DFT results

With DFT (r2SCAN), we obtain for tetragonal CuNi₆Ir (P4/mmm) a length of lattice vector a of 3.564 Å and a lattice constant c of 7.040 Å.

Calculations on the (100) surface plane of tetragonal PbPd₂Ce₂ (P4/mbm) (7.8 Å thin film) with DFT (r2SCAN) yield a nearest-neighbor distance averaged over all atoms of 2.876 Å, an extent of the slab's atomic coordinates along the surface normal of 6.173 Å and a closest atom–atom distance of 2.791 Å.

With r²SCAN+rVV10, we obtain for an atomically thin sheet of rhombohedral SrGe₂As₂ (R-3m) (3L) (remark: doubtful: the gap is so narrow that the bands may be crossed or inverted) a computed electronic band gap of 0.1 eV.

Calculations on monoclinic ordered SrSnZn₀.₅Cd₀.₅Sb₂ (Cm) with PET-OMat-S (machine-learned potential) yield a Hill-averaged shear modulus GH of 17.69 GPa, a Hill-averaged Young's modulus of 45.28 GPa, a largest normal-mode wavenumber at the simulation cell's Brillouin-zone center of 137.8 cm^-1, a mixing energy relative to SrSnZnSb₂ and SrSnCdSb₂ in the Cmc21 structure of 1.842 meV per atom, a νH of 0.280 and a longitudinal wave velocity of the polycrystalline aggregate of 3.156 km/s.